ωB97M-V/SMD//B3LYP-D4 run on the second transition state in the aqueous oxidation of the Ge-Si bond of GeH2(OH)-SiH3 (a cluster model of SiGe) by ClO⁻, 3 further explicit waters, etchant at 1 mol/L, multistep oxidation; at this point: Si-O forms, Ge-Si breaks and O-Cl breaks finished: Ge-Si Wiberg bond order (bond to the leaving group) = 0.94, intrinsic atomic orbital charge on the central Ge = 0.61 e, intrinsic atomic orbital charge on the leaving Si = 0.47 e